With transition-state theory on r²SCAN+rVV10, we obtain for AlCl3 adsorbed on a full inhibitor layer of (dimethylamino)trimethylsilane (bound by SiMe3(NMe2) + H* → SiC3H9* + C2H7N; 0.7 per nm²) on methylated amorphous SiO2 (a model of SiOCH), with 2.8 Si-CH3 and 1.4 OH per nm² (1.45 nm² cell, gas at 10 Pa) (remark: not checked against measurements; one patch of a glass that a learned potential made; the slab may have a lower form; with estimated vibrations) a base-10 logarithm of the equilibrium fractional coverage of the intact adsorbate at 250 °C, without reactions of -2.7. With r²SCAN ΔSCF on r²SCAN+rVV10 geometries, we obtain for a Si atom (in C2H7NSi; bonded to H and N, and to 2 N of the surface) of the adsorbed product of the step N-H* + N-SiH(NMe2)2* → (N)2SiH(NMe2)* + HNMe2 (earlier: SiH(NMe2)3 binds at N-H and loses NMe2 as HNMe2) on (0001)-oriented β-Si3N4 with surface concentrations of 6.0 × 10¹⁴ NH2/cm² and 6.0 × 10¹⁴ NH/cm² (coverage 0.67 per nm²) (remark: its lab check passed, but had no case like this; the product may have lower forms) a Si 2p3/2 core-electron binding energy (CEBE) from the adsorbate-free substrate's vacuum level on a scale anchored to one measured line of 104.83 eV, a Si 2p3/2 core-level shift with respect to the substrate line of 0.16 eV, an initial-state term of ΔE_B(Si 2p3/2) relative to the substrate line of -0.03 eV and a screening component of the substrate-referenced silicon 2p3/2 binding-energy shift of 0.19 eV.